* CeAcVN4 (Cmcm): DFT (r2SCAN) volume 13.9 Å³/atom
* Rb3KAg2H6 (P-3m1): DFT (r2SCAN) volume 23.1 Å³/atom
* Ca2Pd3AuSn4 (P-4m2): DFT (r2SCAN) volume 22.7 Å³/atom
* Sr2OClF (C2/m): DFT (r2SCAN) volume 22.2 Å³/atom
* Hf4Mo2Ga3C3 (C2/c): DFT (r2SCAN) volume 14.9 Å³/atom
* Sr4HfO6 (R-3c): DFT (r2SCAN) volume 15.7 Å³/atom
* Ca2NiRhGa (Imm2): DFT (r2SCAN) volume 19.7 Å³/atom
* PdAuGa4 (P4/mmm): DFT (r2SCAN) volume 18.0 Å³/atom
* Sc6Ru5Pd (Immm): DFT (r2SCAN) volume 16.5 Å³/atom
* Ti2Rh3Ir3 (Pmmm): DFT (r2SCAN) volume 14.1 Å³/atom
* Rh8SbTe2 (Immm): DFT (r2SCAN) volume 16.1 Å³/atom
* K3Mn2GeCl9 (P-3m1): r2SCAN+U+rVV10 volume 25.9 Å³/atom
* Ca3Pd6Sn5 (Pmmn): DFT (r2SCAN) volume 21.0 Å³/atom
* La2MgRh2 (P4/mbm): DFT (r2SCAN) volume 23.6 Å³/atom
* Pd3Ag4 (C2/m): DFT (r2SCAN) volume 16.6 Å³/atom
* Bi3O4F (C2/m): r2SCAN+rVV10 volume 16.3 Å³/atom